Ge dangling bond (backed by three Si) with added F near the interface of SiO2 on relaxed Si0.75Ge0.25(001), at a depth of 0.6 Å in the Si0.75Ge0.25 from interface 2 | r²SCAN (remark: one site in one model; the site was built around H, so may be tight; a lower structure may be missing; not checked against measurements) | binding energy (positive if bound) relative to interstitial F 7.1 Å into the Si0.75Ge0.25 (Fermi level at the VBM of Si0.75Ge0.25): 1.56 eV | binding energy (positive if bound) relative to interstitial F 7.1 Å into the Si0.75Ge0.25 (Fermi level at mid-gap of Si0.75Ge0.25): 1.89 eV | binding energy (positive if bound) relative to interstitial F 7.1 Å into the Si0.75Ge0.25 (Fermi level at the CBM of Si0.75Ge0.25): 1.50 eV